First-principles data

hydroxylated wurtzite ZnO(0001), with 5.6 bridging OH per nm², ordered monolayer of the aminosilane C12H29NSi (O-H* + R-SiMe2(NMe2) → O-SiMe2R* + HNMe2, R = octyl), 2.22 molecules per nm², 2 per cell | r2SCAN+rVV10 on rev-vdW-DF2 geometries (remark: not checked against measurements; the polar slab has an unscreened field) | energy change per molecule on reaction of the gas with the uncoated surface (negative if energy is released): -1.43 eV
Ru(10-10) (clean surface), ordered monolayer of the carboxylic acid C13H26O2 (R-COOH → RCOO* + ½ H2, R = dodecyl), 4.36 molecules per square nanometre, with 1 in the computational cell | optB88-vdW on rev-vdW-DF2 geometries (remark: not checked against measurements) | energy change per molecule on reaction of the gas with the uncoated surface (negative if energy is released): -3.29 eV
Rh(111) (clean surface), ordered monolayer of C6H6O (R-OH → RO* + ½ H2, R = phenyl), 4.6 molecules per square nanometre, with 2 in the computational cell | r2SCAN+rVV10 on rev-vdW-DF2 geometries (remark: not checked against measurements) | energy change per molecule on reaction of the gas with the uncoated surface (negative if energy is released): -0.75 eV | work function Φ of the uncoated substrate: 5.25 eV
uncovered (110) surface of TiO2 with the rutile structure, ordered monolayer of the phosphonic acid C11H26NO3P (R-PO(OH)2 → RPO3H* + H*, R = 11-aminoundecyl, H* on a surface anion), 5.23 molecules per square nanometre, with 2 in the computational cell | BEEF-vdW on rev-vdW-DF2 geometries (remark: not checked against measurements; sensitive to the slab's thickness; not every molecule is bonded to the surface; protons moved, so the layer isn't quite the equation's product) | energy change per molecule on reaction of the gas with the uncoated surface (negative if energy is released): -1.96 eV
Ir(111) (clean surface), ordered monolayer of the alkyne C10H18 (R-C≡CH → RCC* + ½ H2, R = octyl), 5.24 molecules per square nanometre, with 1 in the computational cell | r2SCAN+rVV10 on rev-vdW-DF2 geometries (remark: not checked against measurements; a thicker slab probably binds a little more strongly) | energy change per molecule on reaction of the gas with the uncoated surface (negative if energy is released): -2.25 eV
Nb(110) (clean surface), ordered monolayer of the phosphonic acid C18H39O3P (R-PO(OH)2 → RPO3H* + ½ H2, R = octadecyl), 4.34 molecules per square nanometre, with 1 in the computational cell | BEEF-vdW on rev-vdW-DF2 geometries (remark: not checked against measurements) | energy change per molecule on reaction of the gas with the uncoated surface (negative if energy is released): -3.70 eV | work function Φ of the uncoated substrate: 4.68 eV
Ni(111) (clean surface), ordered monolayer of the amine C10H6F17N (R-NH2 → RNH2*, R = 1H,1H,2H,2H-perfluorodecyl), 3.21 molecules per square nanometre, with 1 in the computational cell | optB88-vdW on rev-vdW-DF2 geometries (remark: not checked against measurements) | energy change per molecule on reaction of the gas with the uncoated surface (negative if energy is released): -2.22 eV
Au(111) (clean surface), ordered monolayer of the carboxylic acid C7HF5O2 (R-COOH → RCOO* + ½ H2, R = pentafluorophenyl), 3.43 molecules per square nanometre, with 2 in the computational cell | BEEF-vdW on rev-vdW-DF2 geometries (remark: not checked against measurements; without the herringbone reconstruction) | energy change per molecule on reaction of the gas with the uncoated surface (negative if energy is released): 0.19 eV | work function Φ of the uncoated substrate: 5.38 eV